Hf3ZrSe5Te3 (Cm), P substituting for Se (site 5 of 5), 20% P | rVV10 | cell length a 26.30 angstrom | unit-cell parameter b 3.827 angstrom | c lattice constant 6.696 angstrom | average nearest-neighbor distance at the 3-coordinate dopant site 2.557 angstrom | ΔV/V (per-atom volumes) -3.132 %
IrRhNi2 (I-4m2), Au substituting for Ir, 1 in 9 | r²SCAN | cell length a 3.630 angstrom | c lattice constant 7.489 angstrom | average nearest-neighbor distance at the 12-coordinate dopant site 2.641 angstrom | ΔV/V (per-atom volumes) 0.766 %